Calculated properties

Crystal	Symmetry	Case	Method	Remark	Result
a-In₂O₃	-	In atom (bonded to 5 O at 2.04 to 2.16 Å), pristine, quenched model 5	HSE06 on r2SCAN geometries	such values missed their lab check, which had only other elements; a learned potential made the glass	quadrupole coupling C_Q of ¹¹⁵In 105 MHz
monoclinic Al₇BN₈	#8	interstitial Ni (Niᵢ), ordered alloy	G0W0@r2SCAN + r2SCAN relaxation energies	a lower state may be missing; less sure for a partly filled d or f shell; a charge may not be stable; the carriers may be the host's own; the host's gap may be too narrow; not converged with the cell's size; not checked against measurements	transition level above valence band (-1/-2) 5.15 eV
β-Si₃N₄(0001) with surface densities of 6.0 nm⁻² for NH₂ and 6.0 nm⁻² for NH	-	those unreacted N-H bonds that were held in place (19 per cell) around the step N-H* + Si(nPr)Cl3 → N-Si(nPr)Cl2* + HCl, lateral cell size 1.5 nm²	finite-field PBEsol	not checked against measurements; each bond is taken as a local mode	summed infrared intensity of their stretches (before the step, field normal to the surface) 193 km/mol
OH-terminated α-cristobalite SiO₂(101) with 4.9 single Si-OH groups per nm²	-	band of the O-H stretch of weakly hydrogen-bonded OH bonded to Si (the lower in wavenumber of 2 such; one mode per cell) at the reacting site before the step O-SiMe3* + SiCl4 → O-SiCl3* + SiMe3Cl (earlier: SiMe3(NMe2) binds at O-H and loses NMe2 as HNMe2), lateral cell size 1.6 nm²	r2SCAN+rVV10	-	mean length of the stretching bonds 0.968 Å; Cartesian force constant between the bond's two atoms (along the bond) 47.1 eV/Å²; hydrogen-bond length from H to O 2.34 Å
a single Al adatom on monolayer WSe2	-	-	DFT-PBEsol	the same calculation in r2SCAN+rVV10 missed its lab check on barriers; the program warned about an electronic state	hopping diffusion barrier in the easiest direction 0.235 eV
one additional Ca atom in an amorphous borosilicate network with four B atoms per 15 Si atoms	-	in charge state +2, mean value across supercells	DFT (r2SCAN)	the glass is a bond-switching model	Bader charge of Ca (at the transition state of migration) 1.74 e; net spin moment (at the transition state of migration) 0.0 μB; distance from Ca to its nearest atom (at the transition state of migration) 2.33 Å; strain energy of the glass (at the transition state of migration) 1.68 eV
wurtzite Zn0.67Mg0.33O with Sc on 12.5% of the cation sites and compensating vacancies on 6.25% of the cation sites	-	stress-free, one quasi-random Zn23Mg16Sc6O48 cell	r2SCAN+rVV10	-	density 4.281 g/cm³; effective polar phonon frequency (perpendicular to c) 432 cm-1; effective polar phonon frequency (along c) 295 cm-1
Ag at the coincidence interface of Cu(111) with two sheets of 2H-MoS2	-	one solute per 1.04 nm² of interface, lattice-matched at 19:12 surface cells with a 6.6° twist, mismatch strain of -0.2% and -0.2% taken up by MoS₂	rev-vdW-DF2	not checked against measurements; an idealized interface, with no sites tried inside the MoS2	segregation energy from a substitutional site in bulk Cu (negative if bound) (most stable site) -0.23 eV